DFT results

Crystal; Space group; Case; Theory; Remark; Result
SnPb₂Si₃Ge₆; P31m, No. 157; -2.4% (0001) biaxial strain, out-of-plane dimension fixed; r2SCAN; without LO-TO splitting; highest phonon wavenumber at q = 0 (without LO–TO splitting) 370 cm-1
MgCdIn₄O₈; F4̄3m, No. 216; -; HSE06@PBE; -; computed minimum direct band gap 2.778 eV